Calculated properties

r2SCAN+rVV10 gives Ti2Se3S [Pm] a plasma frequency ωp of 1.24 eV, a root-mean-square Fermi velocity of 3.22 ×10⁵ m/s, a ρλ of 119 ×10⁻¹⁶ Ω m², a smallest principal plasma frequency of 0.47 eV, a highest plasma frequency ωp in any direction of 1.48 eV and a ρλ along the most favorable axis of 83.6 ×10⁻¹⁶ Ω m².
r2SCAN+rVV10 predicts that C3H4Cl2N4O4 [Cc] has a valence-band separation Ev1 − Ev2 of 0.00 eV.
r2SCAN gives RhPdCuAl [F-43m] an imaginary part of the dielectric constant due to interband transitions at 0.5 eV of 14, an imaginary part of the dielectric constant due to interband transitions at 0.75 eV of 22, an imaginary part of the dielectric constant due to interband transitions at 1 eV of 27, an imaginary part of the dielectric constant due to interband transitions at 1.25 eV of 26, an imaginary part of the dielectric constant due to interband transitions at 1.5 eV of 26 and an imaginary part of the dielectric constant due to interband transitions at 2 eV of 19.
r2SCAN+rVV10 gives Pt3I8 [P41212] a ⟨V_Bader⟩(Pt) of 20.2 Å3 and a ⟨V_Bader⟩(I) of 38.0 Å3.
r2SCAN gives LaCu4AsP2 [P4/nmm] a calculated bandgap of 0.00 eV.
r2SCAN+rVV10 gives Sb2As [C2/m] a lightness (L*) of 94, a redness (a*) of 0.00, a CIELAB b* (+ yellow, − blue) of -1 and a chroma (C*ab) of 1.
r2SCAN gives Ni4Cu3Zn2 [C2/m] a reflectance at 450 nm of 55 %, a reflectance at 550 nm of 57 %, a reflectance at 633 nm of 60 % and a reflectance at 650 nm of 60 %.
r2SCAN+rVV10 predicts that Cs2HgNbBr6 [R-3m] has a saturation magnetic polarisation Js of 0.028 T.
r2SCAN+rVV10 gives C7H8IN [P212121] an enthalpy of formation of -0.05 eV/atom.
r2SCAN+U gives Ra3VO5 [I4/mcm] a magnitude of ms(V) with SOC of 0.72 Bohr magnetons.
r2SCAN gives WMoSi4 [P4/mmm] an ε1 at 633 nm of 23 and an imaginary part of the dielectric function at 633 nm of 7.1.
r2SCAN predicts that SnMoO4 [Cmmm] has a cell volume per atom of 11.8 Å³/atom.
r2SCAN+rVV10 gives La2Sc2Bi2P [I4/mmm] a density of states at the Fermi level of 0.79 per eV per atom.
r2SCAN+U predicts that Ba2NbWO6 [Fm-3m] has an E(VB) − E(VB−1) in the spin channel of the valence-band maximum of 0.45 eV.
r2SCAN predicts that Hf4GaN2 [Cmcm] has a C44 of 94.8 GPa, a C55 of 132 GPa and a C66 of 159 GPa.
r2SCAN predicts that FeNb4Se8 [P63/mmc] has a 3d-projected electron count per Fe site in the occupied bands of 6.4, a band center ε_3d − EF of occupied Fe states of -3.07 eV, a 4d-projected electron count per Nb site in the occupied bands of 4.2, a band center ε_4d − EF of occupied Nb states of -2.67 eV, a 4p-projected electron count per Se site in the occupied bands of 4.4 and a band center ε_4p − EF of occupied Se states of -3.40 eV.
r2SCAN predicts that TlGaP2S7 [C2] has an electron effective mass of 1.40 m0.
r2SCAN+rVV10 predicts that Y2PI2 [P-3m1] has a VLT (10 nm film) of 74 %, a width of the hyperbolic frequency range of 1.07 eV and an avg. Im ε_inter for λ from 800 to 2500 nm of 0.49.
r2SCAN gives YNiP2 [P4/nmm] a mean Bader effective charge QB of Y of 1.75 e, a mean Bader effective charge QB of Ni of 0.03 e and a mean Bader effective charge QB of P of -0.89 e.
r2SCAN gives CaIr4Ge2 [P42/mnm] a minimum iridium–germanium bond distance d_min of 2.50 Å and a minimum calcium–germanium bond distance d_min of 2.99 Å.
r2SCAN+rVV10 predicts that C7H9N [C2/c] has a valence-band separation Ev1 − Ev2 of 0.01 eV.
r2SCAN gives Nb2VIn [P4/mmm] a lightness (L*) of 80, a redness (a*) of 0.00, a CIELAB b* (+ yellow, − blue) of -2 and a chroma (C*ab) of 2.
r2SCAN predicts that Mg2RhAu6 [C2/m] has a density of states at the Fermi energy including spin-orbit interaction of 0.36 per eV per atom.
r2SCAN gives ScNbCr4 [F-43m] a d ln μ/d ln V of the magnetic moment μ of 6.40 and a bulk modulus (K) of 51.3 GPa.